Computed values

r²SCAN+rVV10 gives a gain peak (mostly the antisymmetric stretch of H bonded to Ge and Si) in the infrared difference spectrum (after less before, reacting groups only, field normal to the surface, 20 cm-1 line width) of the step Cl* + H* → HCl(g) (with both atoms from the first of two neighbouring top atoms that aren't dimerised (SiH-Cl and GeH-H); each site atom also has an outer H) on otherwise H-terminated Si(001)-2×1 (cell covering 2.4 square nanometres) (remark: not checked against measurements; this method's intensities are noisy on Si and Ge, and weak ones by twofold or more; the product may have lower forms) an IR intensity gained per cell (single-line equivalent at equal height) of 7.4 km/mol. r²SCAN+rVV10 gives a gain peak (mostly the antisymmetric deformation of CH3 bonded to N) in the infrared difference spectrum (after less before, reacting groups only, field normal to the surface, 20 cm-1 line width) of the step O-H* + Hf(NMe2)4 → O-Hf(NMe2)3* + HNMe2 on (2×1)-reconstructed Ge(100) surface with each dimer capped by one OH and one H and all OH on the same side of the row (cell covering 1.3 square nanometres) (remark: not checked against measurements; this method's intensities are noisy on Si and Ge, and weak ones by twofold or more; the product may have lower forms) an IR intensity gained per cell (single-line equivalent at equal height) of 12 km/mol. r²SCAN+rVV10 predicts that a gain peak (mostly the symmetric C-H stretch of CH3 bonded to Si) in the infrared difference spectrum (after less before, reacting groups only, field normal to the surface, 20 cm-1 line width) of the step SiMe3(NMe2) → SiMe3* + NMe2* on pristine (0001) facet of alpha-Al2O3 (cell covering 1.4 square nanometres) (remark: not checked against measurements; the product may have lower forms) has an IR intensity gained per cell (single-line equivalent at equal height) of 13 km/mol. r²SCAN+rVV10 gives a gain peak (mostly the rock of CH3 bonded to C; the higher in wavenumber of 2 such) in the infrared difference spectrum (after less before, reacting groups only, field normal to the surface, 20 cm-1 line width) of the step Hf(NEtMe)4 → Hf(NEtMe)3* + NEtMe* on bare β-Si3N4(0001) (1.5 nm² cell) (remark: not checked against measurements; the product may have lower forms) an IR intensity gained per cell (single-line equivalent at equal height) of 4.8 km/mol.